Simulation summary

Compound	Symmetry	Case	Functional	Remark	Result
lanthanum niobium silicide LaNbSi	P4/nmm	-	r2SCAN meta-GGA	-	density ρ 6.15 g/cm3; decomposition energy (negative if stable) 25 meV/atom; DOS at EF 0.49 per eV per atom
LiCaP	P-6m2	-	r2SCAN meta-GGA	-	bulk modulus K 51 GPa
Ag3Ni4ScO12	Im-3	(100) surface	r2SCAN meta-GGA	-	surface energy 1.72 J/m²
Th2Cu2Pb intermetallic	Cmmm	-	r2SCAN meta-GGA	-	density ρ 11.27 g/cm3; decomposition energy (negative if stable) 7 meV/atom; cohesive energy (E_coh) 4.81 eV/atom; DOS at EF 0.79 per eV per atom
PbAs2O6 (10-12)	P-31m	-	r2SCAN meta-GGA	-	surface energy 0.58 J/m²
NiGaSn intermetallic	Pnma	(101) slab, no spin	r2SCAN meta-GGA	-	surface energy 0.78 J/m²
strontium nickel hydride Sr3Ni2H9	I4/mmm	-	r2SCAN meta-GGA	-	largest site-resolved magnetic moment 0.70 Bohr magnetons; μ0M 0.00 T; absolute DOS spin polarization at EF 0.00 %; energy gain of the FM state over the most stable alternative spin configuration -46 meV per magnetic atom
LaCu4Al intermetallic	Cmmm	-	r2SCAN meta-GGA	-	cell volume per atom 16.2 Å^3/atom
DyNiAl intermetallic	P-62m	-	r2SCAN meta-GGA	4f levels left out	theoretical band gap 0.00 eV
SnGeO4	Cmmm	-	DFT (PBEsol)	-	cell volume per atom 10.8 Å^3/atom
β-NiZn	Pm-3m	-	r2SCAN meta-GGA	-	density ρ 8.90 g/cm3; decomposition energy (negative if stable) 11 meV/atom; cohesive energy (E_coh) 3.30 eV/atom; DOS at EF 0.39 per eV per atom
tungsten boride W2B	I4/mcm	-	r2SCAN meta-GGA	-	magnetization M 0.00 μ_B/atom